compound & space group & case & method & remark & result \\
\hline
bare GaN(10-10) & - & ordered monolayer of the phosphonic acid C6H2F5O3P (R-PO(OH)2 → RPO3H* + H*, R = pentafluorophenyl, H* on a surface anion), 4.06 molecules per nm², 2 per cell & rev-vdW-DF2 & this kind of calculation missed its lab check; protons moved, so the layer isn't quite the equation's product & monolayer thickness (from the uncoated surface's top atom to the molecules', not counting H) 8.1 Å \\
Al$_{3}$Nb & I4/mmm, No. 139 & D022 structure, in shear on (010) along [100], other stresses relaxed & r2SCAN & - & strain energy (at 1.4% shear strain) 1.4 meV/atom; strain energy (at 3.5% shear strain) 8.9 meV/atom; strain energy (at 7% shear strain) 35.4 meV/atom; strain energy (at 10.5% shear strain) 78.2 meV/atom; strain energy (at 14% shear strain) 135.7 meV/atom; strain energy (at 17.5% shear strain) 205.6 meV/atom \\
a bilayer of WSiGeN4 (N-Si-N-W-N-Ge-N from the bottom) on WSi2N4 in AbBcBbA BcCaCcB stacking & - & sites lettered from the bottom, anions in capitals, strained to a common lattice & r²SCAN+rVV10 & not checked against measurements & interlayer spacing between the facing atomic planes 2.999 Å; electrostatic potential step (vacuum above minus below) -410.3 mV; interlayer shear mode of rigid layers 15.3 cm-1; interlayer breathing mode of rigid layers 27.3 cm-1; electron transfer from the lower layer to the upper -2.90 ×10¹² cm⁻² \\
SiH(OH)$_{2}$-NHSiH$_{3}$ + HO$_{2}$⁻ (O-O intact) in aqueous solution, Si-N bond cleavage (silicon nitride cluster model) & - & 3 further explicit waters, etchant at 1 mol/L, associative path & ωB97M-V/SMD//B3LYP-D4 & this method missed its lab check & Gibbs energy of the reactant complex relative to the separated reactants (25 °C) -10.7 kJ/mol; Gibbs energy of the first transition state relative to the separated reactants (Si-O forms, 25 °C) 17.4 kJ/mol; Gibbs energy of the first intermediate relative to the separated reactants (adduct, 25 °C) 6.4 kJ/mol; Gibbs energy of the second transition state relative to the separated reactants (H transfer, 25 °C) 25.4 kJ/mol; Gibbs energy of the second intermediate relative to the separated reactants (adduct, 25 °C) 12.3 kJ/mol; Gibbs energy of the third transition state relative to the separated reactants (Si-N breaks, 25 °C) 12.6 kJ/mol \\
reaction Rh(C2H4)2(Cp)* → Rh(cyclo[CCHCHCHCH])(C2H4)2* + H* on Rh(211) & - & - & harmonic transition-state theory on r²SCAN+rVV10//rev-vdW-DF2 & the same calculation in rev-vdW-DF2 missed its lab check on barriers; an adsorbate's ring lies on the surface, and has nearly left its metal; the barrier may be far too high, as the path may not begin at the reactant's lowest pose; only an estimate, as no saddle converged; the slab's lower magnetic state isn't used & log10 of the forward rate constant in s⁻¹ (200 °C) 10.6; log10 of the forward rate constant in s⁻¹ (300 °C) 11.2; log10 of the forward rate constant in s⁻¹ (400 °C) 11.6; log10 of the backward rate constant in s⁻¹ (300 °C, per site at unit coverages) -4.2 \\
gas-phase abstraction SiH(N(CH3)2)3 + NH2 → SiH(N(CH2)(CH3))(N(CH3)2)2 + NH3 & - & - & transition-state theory with Eckart tunneling on ωB97M-V//ωB97X-D3(BJ) & - & log10 of the rate constant in cm³ molecule⁻¹ s⁻¹ (100 °C, high-pressure limit) -14.8; log10 of the rate constant in cm³ molecule⁻¹ s⁻¹ (200 °C, high-pressure limit) -14.4; log10 of the rate constant in cm³ molecule⁻¹ s⁻¹ (300 °C, high-pressure limit) -14.2; log10 of the rate constant in cm³ molecule⁻¹ s⁻¹ (400 °C, high-pressure limit) -13.9 \\
RuCl4 adsorbed on Ru(0001) precovered with 11.8 H per nm² & - & 1.02 nm² cell & rev-vdW-DF2 & this method missed its lab check on clean surfaces & adsorption energy (negative if bound) -4.01 eV \\
amorphous Al$_{2}$O$_{3}$ with a surface OH density of 7.2 nm⁻² & - & surface Al atom (bonded to 3 O, and to O of the adsorbate; 1.5 Å below the adsorbate-free surface's top heavy atom) beside intact adsorbed Ti(OiPr)4, coverage 0.45 per nm² & r²SCAN ΔSCF on r²SCAN+rVV10 geometries & its lab check passed, but had no case like this; one small patch, and a learned potential made the glass; the surface is metastable, as it has a lower form; a bond of the surface opens & core-level Al 2p3/2 binding-energy shift (relative to the substrate's own line) 0.36 eV; initial-state part of the Al 2p3/2 shift (relative to the substrate's own line) 0.23 eV; final-state (screening) part of the Al 2p3/2 shift (relative to the substrate's own line) 0.13 eV \\